r²SCAN ΔSCF on r²SCAN+rVV10 geometries run on (101) surface of α-cristobalite SiO2 with a single-silanol density of 4.9 nm⁻², C atom (in a molecule with no bond to the surface; bonded to H, C and N; one of 2 alike) of intact adsorbed imidazole, coverage 0.61 per nm² (remark: not checked against measurements) finished: core-level C 1s binding-energy shift (relative to C bonded to H, C and N in gaseous imidazole, 1.37 and 1.37 Å from its heavy neighbours) = -0.05 eV, initial-state part of the C 1s shift (relative to C bonded to H, C and N in gaseous imidazole, 1.37 and 1.37 Å from its heavy neighbours) = 0.72 eV, final-state (screening) part of the C 1s shift (relative to C bonded to H, C and N in gaseous imidazole, 1.37 and 1.37 Å from its heavy neighbours) = -0.77 eV
r²SCAN+rVV10 run on Si0.5Ge0.5(100)-(2×1):Cl (one Cl per dimer atom), etch step (*Ge)2(*GeCl)SiCl + HCl(g) → (*Ge)(*GeCl)SiCl2 + *GeH (HCl breaking the Si-Ge back bond), at the Si that starts bonded to Cl at 2.04, Ge at 2.38, Ge at 2.39 and Ge at 2.46 Å, whose 2.38 Å bond breaks, 1.22 nm² cell (remark: one random arrangement of the alloy) finished: difference in outward supercell dipole between the transition state and the starting surface (TS minus surface) = -0.06 e Å, q_Hirshfeld(reacting Ge, TS) = 0.06 e, q_Hirshfeld(reacting Si, TS) = 0.17 e, q_Hirshfeld(reacting Cl, TS) = -0.17 e, q_Hirshfeld(reacting H, TS) = -0.04 e, change in outward dipole moment per cell from the initial surface to the adsorbed products = 0.00 e Å
HSE06 hybrid DFT run on 4H-silicon carbide (P63mc), substitutional Cu impurity at the Si site, 4H polytype, charge -2, spin 1/2, on the hexagonal site of Si, about Cs symmetry, nucleus: Si with 4 C at 1.81 to 1.91 Å, 3.08 Å from the atom with the most spin, mean of 2 alike (remark: the isotropic part lacks core polarization) finished: isotropic part of the ²⁹Si hyperfine tensor = -7.15 MHz, axial component b of the ²⁹Si hyperfine tensor (A∥ = a + 2b) = -0.88 MHz
binary-encounter-Bethe (BEB) theory on Hartree-Fock orbitals with an ωB97M-V threshold run on gaseous SiH3(CH2Ph), name: (benzyl)silane (remark: not checked against measurements) finished: total electron-impact ionization cross section at the peak = 19.1 Å², E(σ_max) for electron-impact ionization = 71 eV
HSE06 hybrid DFT run on amorphous Al2O3 film on amorphous InGaZnO4, In atom (bonded to 5 O at 2.12 to 2.35 Å and 1 N at 2.26 Å; bonded to the added N; 1.0 Å into the amorphous InGaZnO4 from the interface) at an O vacancy with added NH (charge +2; 1.4 Å into the amorphous InGaZnO4 from the interface) in a stack (remark: one small model of the interface; includes a wider rearrangement of the stack; the passivant doesn't stay bonded at the defect) finished: indium partial atomic charge (IAO scheme, ground state) = 1.21 e
r²SCAN on HSE06 geometries run on 2H-aluminum nitride, antisite Al on the N sublattice, charge -1, spin 1/2, about Cs symmetry, nucleus: N with 4 Al at 1.84 to 1.90 Å, 3.21 Å from the atom with the most spin, mean of 2 alike (remark: in a test radical the isotropic part was over 25% off the all-electron value) finished: ¹⁴N isotropic hyperfine coupling constant = 3.92 MHz, dipolar hyperfine coupling T of ¹⁴N (A∥ = A_iso + 2T) = 0.71 MHz
rev-vdW-DF2 run on AlH(Me-amd) adsorbed on Al-terminated θ-CuAl2(001), Me-amd: N,N'-dimethylacetamidinate finished: intramolecular C–C bond length of the adsorbed species = 1.52 Å, Al–H bond distance in the adsorbate = 1.61 Å
HSE06 + Boltzmann transport with a constant mean free path run on Nb2Se (C2/m), r2SCAN structure, axes b < c < a (remark: the same calculation in r2SCAN missed its lab check) finished: ordinary RH at 295 K (low-field limit, directional average, negative if electron-like) = -7.24 ×10⁻¹⁰ m³/C
HISS run on monoclinic hafnia, substitutional Os impurity at the Hf site, net spin 2 μB at charge +2 and 3 μB at charge +1 (remark: a lower electronic state was found; such values missed their lab check) finished: PL band width W(0 K) for electron capture by the +2 state = 0.60 eV
r²SCAN+rVV10//rev-vdW-DF2 run on NH3 adsorbed on Ir(111) precovered with 1.2 (EtCp) per nm², 1.61 nm² cell (remark: the same calculation in rev-vdW-DF2 missed its lab check on clean surfaces) finished: ΔE_ads (negative for stable adsorption) = -1.19 eV
HSE06-D3(BJ)//r²SCAN+rVV10 run on Cu2O(100) with 5.6 bridging OH per nm² (a model of copper's native oxide), reaction O-H* + MoCl5 → O-MoCl4* + HCl at a full inhibitor layer of ethanol (bound by EtOH + OH* → C2H5O* + H2O; 5.6 per nm²), less one molecule per cell,, 1.43 nm² cell (remark: not checked against measurements; an unconfirmed saddle) finished: transition-state energy relative to the separated reactants = -0.76 eV, activation barrier from the adsorbed state = 1.03 eV, increase in TS energy caused by the inhibitor, relative to the uninhibited surface, each at its best site = 1.24 eV
harmonic transition-state theory on RPBE//rev-vdW-DF2 run on CH3NC(CH3)O* + O* → CH3C(O)NCH2* + OH* step on the (10-15) surface of Ru finished: log10 of the forward reaction rate per site in s⁻¹ at unit coverages and 200 °C = -8.7, log10 of the forward reaction rate per site in s⁻¹ at unit coverages and 300 °C = -5.1, log10 of the forward reaction rate per site in s⁻¹ at unit coverages and 400 °C = -2.5, log10 of the backward rate constant in site⁻¹ s⁻¹ at 300 °C and unit coverages = -1.9
PBE0-D3(BJ) run on the gas-phase reaction Ir(allyl)(CO)2 + NH3 → Ir(NH2)(CO)2 + propene finished: transition-state imaginary wavenumber (magnitude) = 659 cm^-1, d(N-H) of the breaking bond in the transition state = 1.498 Å, d(Ir-C) of the breaking bond in the transition state = 3.480 Å, forming C-H bond length in the transition state = 1.239 Å, forming Ir-N bond length in the transition state = 2.057 Å
DFT-LDA run on wurtzite GaN with Be on 12.5% of the cation sites and Sn on 12.5% of the cation sites, stress-free, one quasi-random Ga36Be6Sn6N48 cell, single domain (remark: the same calculation in r2SCAN+rVV10 missed its lab check) finished: piezoelectric charge coefficient (d33) = 3.5 pm/V, piezoelectric charge coefficient (d31) = -1.8 pm/V, piezoelectric charge coefficient (d15) = -3.5 pm/V, d33,f of a substrate-clamped film along the c axis = 2.54 pm/V
r2SCAN meta-GGA run on cadmium telluride (F-43m), embedded four-layer slab with hexagonal stacking on (111), both faces together finished: expansion normal to the fault plane = 0.04 Å, change in electron potential energy across the fault in the direction of the cation face = 0.029 eV
rev-vdW-DF2//r²SCAN+rVV10 run on amorphous Si3N4 with 4.3 NH2 and 4.3 NH per 100 Å² of surface, reaction N-H* + SiMe3(NEt2) → N-SiMe3* + HNEt2 (SiMe3(NEt2) = (diethylamino)trimethylsilane), 1.16 nm² cell (remark: r2SCAN+rVV10 missed its lab check on barriers; its edge-sharing tetrahedra may be unusually reactive; one patch of a glass that a learned potential made; the slab has a lower form) finished: activation barrier from the adsorbed state = 1.43 eV, transition-state energy relative to the separated reactants = 0.71 eV
HSE06 hybrid DFT run on O-vacancy defect near the interface between Al2O3 and GaN(0001), 0.8 Å into the amorphous Al2O3 from interface 1, the Ga face, (0001), of GaN against Al2O3, total charge +2, reaction: H in the O vacancy + H on a nearby anion → the vacancy + H2 (remark: one path at one site in one model; not checked against measurements) finished: ΔE‡ (forward) = 1.69 eV, ETS − EFS = 0.52 eV, total-energy change from initial to final state = 1.17 eV
r²SCAN with HSE06 band edges + a hydrogenic model with r²SCAN's band mass run on alpha-gallium(III) oxide (R-3c), H interstitial defect, in the growth that favours it most, with chemical potentials relative to the elements of -0.71 eV for H (remark: not checked against measurements) finished: defect formation energy ΔHD,q (q = 0, EF = EV) = 2.80 eV
r²SCAN (VASP) run on scandium trialuminide (Pm-3m), Cu substituting for Sc at the (111) antiphase boundary, with a shift of 1/2[1-10] finished: V_rel (far from the fault) = -4.7 Å3
r2SCAN meta-GGA run on Ge dangling bond (backed by three Ge) with added H near the interface of nitrided GeO2 on Ge(001), 0.9 Å into the Ge from interface 1 (remark: one site in one model; a lower structure may be missing; not checked against measurements) finished: hydrogen binding energy at εF = ε_VBM(Ge), taking interstitial H at a depth of 7.2 Å in Ge as the reference (positive when binding is favourable) = 1.87 eV, binding energy EB (reference: H interstitial 7.2 Å into the Ge, EF = (EC + EV)/2 in Ge, positive means bound) = 1.87 eV, BE vs. interstitial H at depth 7.2 Å in Ge (EF at Ge CB edge, positive = bound) = 1.69 eV
r²SCAN+rVV10//rev-vdW-DF2 run on the reaction AlH(CH3)Br* → AlH(CH3)* + Br* on Al-terminated Al3Ta(110) (remark: this method puts whole depositions too far uphill) finished: ΔE_rxn (species adsorbed separately) = 0.44 eV
PBEsol on r²SCAN geometries run on zinc(II) selenide (F-43m), (110) antiphase boundary, after sliding sideways from the ideal structure, under 3% tensile strain along the plane's normal, counting the work against that constant stress (remark: not checked against measurements) finished: fault energy per unit area = 1707 mJ/m²
RPBE//rev-vdW-DF2 run on Si-terminated Mo3Si(110) slab with adsorbed cyclo[CH(SiH)CHCHCHCH] (remark: the same calculation in rev-vdW-DF2 missed its lab check; some starts fell apart, so it may be short-lived) finished: formation energy relative to SiH4(g), CH4(g) and H2(g) = 6.07 eV
r2SCAN meta-GGA run on amorphous mixed oxide of indium, gallium and zinc in the atomic proportions 5:1:6, Zn atom (neighbours O at 1.94, 1.95, 1.97 and 2.23 Å; nearest metal Zn at 3.03 Å; 2.9 Å from the defect) at interstitial H (charge +1; as a hydroxyl; nearest metals Zn at 2.6 Å, Zn at 2.6 Å, In at 2.6 Å, Zn at 2.8 Å and Zn at 2.8 Å) (remark: such values missed their lab check; a learned potential made the glass; includes a lasting rearrangement of the glass) finished: C_Q (e²qQ/h) of ⁶⁷Zn = 25.4 MHz, η (EFG) = 0.17
ωB97M-V//ωB97X-D3(BJ) run on the gas-phase dissociation CoMe⁻ → Co⁻ + CH3 (remark: not checked against measurements; a ground state's spin is unsure) finished: 0 K dissociation energy = 2.12 eV
ωB97M(2) with measured sublimation enthalpies run on reaction Ni(Me-amd)2(g) → Ni(s) + 2 CH3NCCH2(g) + 2 HCN(g) + 3 H2(g), Me-amd: N,N'-dimethylacetamidinate (remark: the same calculation in ωB97M-V missed its lab check) finished: enthalpy change of the reaction at 298 K = 5.91 eV
ωB97M-V/SMD//B3LYP-D4 run on the aqueous cleavage of the Si-O bond of Si(OH)3-OGa(OH)2(H2O) (a cluster model of a silicate of Ga) by water (helped by H3PO4), 3 further explicit waters, etchant at 1 mol/L, associative path (remark: this method missed its lab check; the metal has fewer neighbors than in many solids, so may react far more easily than its film; the metal may hold too few waters; forms with a further bridge, which can be much lower, were left out) finished: Gibbs free energy barrier at 25 °C (largest rise from the reactants or any preceding minimum) = 71.6 kJ mol⁻¹, log10 of the Eyring rate constant per bond (s⁻¹) at 25 °C and 1 M etchant = 0.2
ωB97M-V//ωB97X-D3(BJ) run on gaseous In(tBu), name: (tert-butyl)indium (remark: not checked against measurements) finished: AIE = 6.41 eV
HSE06 on r²SCAN geometries run on amorphous InGaZnO4 generated with a cooling rate of 270 K/ps, Zn atom (bonded to 4 O at 1.86 to 2.15 Å), defect-free, quenched sample 2 (remark: such values missed their lab check; a learned potential made the glass) finished: C_Q (e²qQ/h) of ⁶⁷Zn = 32.2 MHz
CCSD(T)//ωB97X-D3(BJ) run on gas-phase dissociation MoMeF3 → MoF3 + CH3 (remark: not checked against measurements) finished: bond strength (BDE, 0 K) = 2.24 eV
dielectric-dependent range-separated hybrid r²SCAN run on free-standing ML MoSi2N4 with Si incorporated on an interior N lattice site (remark: the same atoms are lower as another defect; such values missed their lab check) finished: (0/-1) defect level above the top of the valence band = 0.97 eV, (0/-1) defect level below the bottom of the conduction band = 1.88 eV, defect level ε(0/-1) with respect to the vacuum level = -5.05 eV
RPBE ΔSCF on r²SCAN+rVV10 geometries run on bare Rh(111) surface, surface Rh atom (bonded to 9 Rh, and to C of the adsorbate; 0.1 Å above the adsorbate-free surface's top heavy atom) beside intact adsorbed acetone, coverage 1.01 per nm² finished: Rh 3d5/2 binding energy (referenced to the Fermi level, calibrated to one measured line) = 306.96 eV, Rh 3d5/2 chemical shift referenced to the substrate's own Rh 3d5/2 line = -0.26 eV